| compound | space group | case | observed | functional | E_form [eV/atom] |
|---|---|---|---|---|---|
| monoclinic Cu2CdSnTeSe3 | Cm | - | - | DFT-r2SCAN | -0.40 |
| Al2CS | I-42d | - | - | r²SCAN+rVV10 | -0.73 |
| chalcopyrite-type ZnSnSb2 | - | - | - | r²SCAN+rVV10 | -0.08 |
| kesterite Ag2ZnSnTe4 | - | - | - | DFT-HSE06 | -0.34 |
| monoclinic Hg2Cd2TeSe3 | C2 | - | - | r²SCAN+rVV10 | -0.43 |
| tetragonal Sc8InSe4 | I4/m | - | - | DFT-r2SCAN | -1.09 |
| Li4Al3Cr3Sb2O16 | Cm | - | - | r²SCAN+U | -2.52 |
| MgHgZn2Se4 | I-42m | - | - | r²SCAN+rVV10 | -0.82 |
| CuMgO2 | Cmme | - | - | r²SCAN+U | -1.90 |
| ScV2O6 | Cm | - | - | r²SCAN+U | -2.81 |
| orthorhombic Er4Ni3Ir | Pmm2 | - | - | DFT-r2SCAN | -0.60 |
| rhombohedral Ho3ScO6 | R-3 | - | - | DFT-r2SCAN | -3.92 |
| rhombohedral LiSbTe2 | R-3m | - | - | r²SCAN+rVV10 | -0.50 |
| La3ZrPd12 | P4/mmm | - | - | DFT-r2SCAN | -0.82 |
| orthorhombic Zr2Co2Zn | Immm | - | - | r²SCAN+rVV10 | -0.27 |
| orthorhombic Mg2SiO4 | Cmc21 | - | Mg2SiO4 (Pnma): formation enthalpy = -2174 kJ/mol (298 K) | r²SCAN0 | -2.93 |
| orthorhombic LaTiO2N | I212121 | - | - | DFT-r2SCAN | -2.99 |
| tetragonal CaMg14MnO16 | P4/mmm | - | - | r²SCAN+U | -2.95 |
| Zr6RuO | P-1 | no spin | - | DFT-r2SCAN | -0.89 |
| tetragonal BaZnAsF | P4/nmm | - | - | DFT-HSE06 | -2.04 |
| tetragonal BaAgSeF | P4/nmm | - | - | DFT-r2SCAN | -2.28 |
| orthorhombic Sc3Sb2Se | Immm | - | - | DFT-r2SCAN | -1.34 |
| rhombohedral TaW2C2 | R-3m | - | - | DFT-r2SCAN | -0.23 |
| Sr6YSc(BO3)6 | R-3 | - | - | DFT-r2SCAN | -3.19 |